Calculated properties

## PtSSe (Se-Pt-S upward) on HfS2, AbC AcB stacked heterobilayer, stacking notation starts at the bottom, capitals mark anions, common in-plane lattice imposed on the layers
rev-vdW-DF2 results
remark: not checked against measurements
theoretical electronic band gap: 0.50 eV